{"compound": "solution-phase equilibrium [Sr(C₅H₇O₂)(H₂O)₆]⁺ ⇄ [Sr(C₅H₇O₂)(OH)(H₂O)₅] + H⁺ (solvent: water)", "system": "ligand, in any protonation state: acetylacetonate", "method": "ωB97M-V/C-PCM//B3LYP-D4 with no outer waters and a literature proton hydration energy", "remark": "the same calculation in ωB97M-V/SMD missed its lab check", "acidity constant pK_a at 25 °C": 17.7}
{"compound": "aqueous equilibrium [Bi(C₆H₅N₃)(H₂O)₈]³⁺ ⇌ [Bi(C₆H₅N₃)(OH)(H₂O)₆]²⁺ + H₂O + H⁺", "system": "ligand, in any protonation state: benzotriazole", "method": "r2SCAN-D4/SMD//B3LYP-D4 with no outer waters and a literature proton hydration energy", "remark": "the same calculation in ωB97M-V/SMD missed its lab check; the method's mean absolute error on like measurements is 4.0 log units", "acidity constant pK_a at 25 °C": 1.2}
{"compound": "acid–base equilibrium [Ca(NH₂OH)(H₂O)₇]²⁺ ⇌ H⁺ + [Ca(NH₂OH)(OH)(H₂O)₆]⁺ in aqueous medium", "system": "ligand, in any protonation state: hydroxylamine", "method": "ωB97M-V/SMD//B3LYP-D4 with no outer waters and a literature proton hydration energy", "remark": "this method missed its lab check; the method's mean absolute error on like measurements is 4.1 log units", "acidity constant pK_a at 25 °C": 9.8, "ΔG° of reaction at 25 °C [kJ/mol]": 56.0}
{"compound": "formation of [Au(C₂O₄)(OH)]²⁻(aq) and H⁺(aq) from [Au(C₂O₄)(H₂O)]⁻(aq)", "system": "ligand, in any protonation state: oxalate", "method": "ωB97M-V/SMD//B3LYP-D4 with no outer waters and a literature proton hydration energy", "remark": "this method missed its lab check; the method's mean absolute error on like measurements is 4.1 log units", "acidity constant pK_a at 25 °C": 4.7, "ΔG° of reaction at 25 °C [kJ/mol]": 26.6}
{"compound": "the aqueous equilibrium [La(C3H3O4)(H2O)8]²⁺ ⇌ [La(C3H2O4)(H2O)8]⁺ + H⁺", "system": "ligand, in any protonation state: malonate", "method": "LC-ωPBE-D3(BJ)/SMD//B3LYP-D4 with no outer waters and a literature proton hydration energy", "remark": "the same calculation in ωB97M-V/SMD missed its lab check; the method's mean absolute error on like measurements is 4.1 log units", "acidity constant pK_a at 25 °C": 4.6}
{"compound": "the aqueous equilibrium [Bi(C2H3O2)(H2O)6]²⁺ ⇌ [Bi(C2H3O2)(OH)(H2O)4]⁺ + H2O + H⁺", "system": "ligand, in any protonation state: acetate", "method": "r2SCAN-D4/SMD//B3LYP-D4 with no outer waters and a literature proton hydration energy", "remark": "the same calculation in ωB97M-V/SMD missed its lab check; the method's mean absolute error on like measurements is 4.0 log units", "acidity constant pK_a at 25 °C": 0.6}
{"compound": "acid–base equilibrium [Sc(H₃SiO₄)(H₂O)₅]²⁺ ⇌ H⁺ + [Sc(H₃SiO₄)(OH)(H₂O)₄]⁺ in aqueous medium", "system": "ligand, in any protonation state: silicate", "method": "PBE0-D3(BJ)/SMD//B3LYP-D4 with no outer waters and a literature proton hydration energy", "remark": "the same calculation in ωB97M-V/SMD missed its lab check; the method's mean absolute error on like measurements is 4.1 log units; a structure keeps a stray imaginary mode", "acidity constant pK_a at 25 °C": 4.5}
{"compound": "acid dissociation [Zr(H₃SiO₄)₂(OH)₂(H₂O)₃] ⇌ [Zr(H₃SiO₄)₂(OH)₃(H₂O)]⁻ + H₂O + H⁺ in aqueous solution", "system": "ligand, in any protonation state: silicate", "method": "ωB97M-V/SMD//B3LYP-D4 with no outer waters and a literature proton hydration energy", "remark": "this method missed its lab check; the method's mean absolute error on like measurements is 4.1 log units", "acidity constant pK_a at 25 °C": 3.0, "ΔG° of reaction at 25 °C [kJ/mol]": 16.9}
{"compound": "the aqueous equilibrium [Fe(C2HO4)(H2O)4]⁺ ⇌ [Fe(C2O4)(H2O)4] + H⁺", "system": "ligand, in any protonation state: oxalate", "method": "r2SCAN-D4/SMD//B3LYP-D4 with no outer waters and a literature proton hydration energy", "remark": "the same calculation in ωB97M-V/SMD missed its lab check; the method's mean absolute error on like measurements is 4.0 log units", "acidity constant pK_a at 25 °C": 0.6}
{"compound": "the aqueous equilibrium [Co(C4H5O6)(H2O)4]²⁺ ⇌ [Co(C4H4O6)(H2O)4]⁺ + H⁺", "system": "ligand, in any protonation state: L-tartrate", "method": "r2SCAN-D4/SMD//B3LYP-D4 with 12 explicit outer waters", "remark": "the same calculation in ωB97M-V/SMD missed its lab check; the method's mean absolute error on like measurements is 2.6 log units", "acidity constant pK_a at 25 °C": -0.2}
{"compound": "the aqueous equilibrium [In(C3H4N2)2(H2O)4]³⁺ ⇌ [In(C3H4N2)2(OH)(H2O)3]²⁺ + H⁺", "system": "ligand, in any protonation state: imidazole", "method": "ωB97M-V/C-PCM//B3LYP-D4 with no outer waters and a literature proton hydration energy", "remark": "the same calculation in ωB97M-V/SMD missed its lab check", "acidity constant pK_a at 25 °C": -6.9}
{"compound": "aqueous-phase deprotonation step [Sc(C₆H₅O₇)(H₂O)₄] → [Sc(C₆H₅O₇)(OH)(H₂O)₃]⁻ + H⁺", "system": "ligand, in any protonation state: citrate", "method": "PBE0-D3(BJ)/SMD//B3LYP-D4 with no outer waters and a literature proton hydration energy", "remark": "the same calculation in ωB97M-V/SMD missed its lab check; the method's mean absolute error on like measurements is 4.1 log units", "acidity constant pK_a at 25 °C": 10.0}
{"compound": "acid–base equilibrium [Bi(CH₃N₅)(OH)(H₂O)₄]²⁺ ⇌ H⁺ + [Bi(CH₃N₅)(OH)₂(H₂O)₃]⁺ in aqueous medium", "system": "ligand, in any protonation state: 5-aminotetrazolate", "method": "r2SCAN-D4/SMD//B3LYP-D4 with 12 explicit outer waters", "remark": "the same calculation in ωB97M-V/SMD missed its lab check; the method's mean absolute error on like measurements is 2.6 log units", "acidity constant pK_a at 25 °C": -0.8}
{"compound": "aqueous-phase deprotonation step [Ru(C₁₀H₁₃N₂O₈)(H₂O)] → [Ru(C₁₀H₁₂N₂O₈)(H₂O)]⁻ + H⁺", "system": "ligand, in any protonation state: ethylenediaminetetraacetate", "method": "r2SCAN-D4/SMD//B3LYP-D4 with no outer waters and a literature proton hydration energy", "remark": "the same calculation in ωB97M-V/SMD missed its lab check; the method's mean absolute error on like measurements is 4.0 log units", "acidity constant pK_a at 25 °C": 1.5}
{"compound": "acid–base equilibrium [La(NO₃)(H₂O)₇]²⁺ ⇌ H⁺ + [La(NO₃)(OH)(H₂O)₆]⁺ in aqueous medium", "system": "ligand, in any protonation state: nitrate", "method": "PBE0-D3(BJ)/SMD//B3LYP-D4 with 12 explicit outer waters", "remark": "the same calculation in ωB97M-V/SMD missed its lab check; the method's mean absolute error on like measurements is 2.2 log units", "acidity constant pK_a at 25 °C": 10.4}
{"compound": "solution-phase equilibrium [Hg(NH₂OH)(H₂O)₅]²⁺ ⇌ [Hg(NH₂OH)(OH)(H₂O)₂]⁺ + H⁺ + 2 H₂O (solvent: water)", "system": "ligand, in any protonation state: hydroxylamine", "method": "ωB97M-V/SMD//B3LYP-D4 with no outer waters and a literature proton hydration energy", "remark": "this method missed its lab check; the method's mean absolute error on like measurements is 4.1 log units", "acidity constant pK_a at 25 °C": -2.7, "ΔG° of reaction at 25 °C [kJ/mol]": -15.3}
{"compound": "the aqueous equilibrium [Hf(C2H5NO2)(OH)2(H2O)3]²⁺ ⇌ [Hf(C2H4NO2)(OH)2(H2O)3]⁺ + H⁺", "system": "ligand, in any protonation state: glycinate", "method": "PBE0-D3(BJ)/SMD//B3LYP-D4 with 12 explicit outer waters", "remark": "the same calculation in ωB97M-V/SMD missed its lab check; the method's mean absolute error on like measurements is 2.2 log units", "acidity constant pK_a at 25 °C": 3.2}
{"compound": "formation of [TaO(C₆H₅O₇)(OH)₂]²⁻(aq) and H⁺(aq) from [Ta(C₆H₅O₇)(OH)₃]⁻(aq)", "system": "ligand, in any protonation state: citrate", "method": "PBE0-D3(BJ)/SMD//B3LYP-D4 with no outer waters and a literature proton hydration energy", "remark": "the same calculation in ωB97M-V/SMD missed its lab check; the method's mean absolute error on like measurements is 4.1 log units", "acidity constant pK_a at 25 °C": 8.4}
{"compound": "acid–base equilibrium [Y(C₂H₄NO₂)(H₂O)₆]²⁺ ⇌ H⁺ + [Y(C₂H₄NO₂)(OH)(H₂O)₅]⁺ in aqueous medium", "system": "ligand, in any protonation state: glycinate", "method": "PBE0-D3(BJ)/SMD//B3LYP-D4 with 12 explicit outer waters", "remark": "the same calculation in ωB97M-V/SMD missed its lab check; the method's mean absolute error on like measurements is 2.2 log units", "acidity constant pK_a at 25 °C": 6.6}
{"compound": "solution-phase equilibrium [Bi(C₆H₄O₂)(H₂O)₃]⁺ ⇄ [Bi(C₆H₄O₂)(OH)(H₂O)₂] + H⁺ (solvent: water)", "system": "ligand, in any protonation state: catecholate", "method": "LC-ωPBE-D3(BJ)/SMD//B3LYP-D4 with no outer waters and a literature proton hydration energy", "remark": "the same calculation in ωB97M-V/SMD missed its lab check; the method's mean absolute error on like measurements is 4.1 log units", "acidity constant pK_a at 25 °C": 4.0}
{"compound": "acid dissociation [TeCl(OH)₃(H₂O)₂] ⇌ [TeOCl(OH)₂(H₂O)]⁻ + H₂O + H⁺ in aqueous solution", "method": "r2SCAN-D4/SMD//B3LYP-D4 with no outer waters and a literature proton hydration energy", "remark": "the same calculation in ωB97M-V/SMD missed its lab check; the method's mean absolute error on like measurements is 4.0 log units", "acidity constant pK_a at 25 °C": 5.5}
{"compound": "acid–base equilibrium [Sc(C₂HO₄)(H₂O)₅]²⁺ ⇌ H⁺ + [Sc(C₂O₄)(H₂O)₅]⁺ in aqueous medium", "system": "ligand, in any protonation state: oxalate", "method": "ωB97M-V/SMD//B3LYP-D4 with 12 explicit outer waters plus a DLPNO-CCSD(T) correction found without them", "remark": "the same calculation in ωB97M-V/SMD missed its lab check; the method's mean absolute error on like measurements is 1.9 log units", "acidity constant pK_a at 25 °C": -2.6}
{"compound": "dissociation of [Sc(HSO₄)(H₂O)₆]²⁺ into [Sc(SO₄)(H₂O)₅]⁺, H₂O and H⁺ in water", "system": "ligand, in any protonation state: sulfate", "method": "ωB97M-V/SMD//B3LYP-D4 with 12 explicit outer waters", "remark": "this method missed its lab check; the method's mean absolute error on like measurements is 1.6 log units", "acidity constant pK_a at 25 °C": -4.1, "ΔG° of reaction at 25 °C [kJ/mol]": -23.3}
{"compound": "aqueous-phase deprotonation step [WO₂(C₃H₃O₄)₂(H₂O)] → [WO₂(C₃H₃O₄)₂(OH)]⁻ + H⁺", "system": "ligand, in any protonation state: malonate", "method": "ωB97M-V/C-PCM//B3LYP-D4 with no outer waters and a literature proton hydration energy", "remark": "the same calculation in ωB97M-V/SMD missed its lab check", "acidity constant pK_a at 25 °C": -10.5}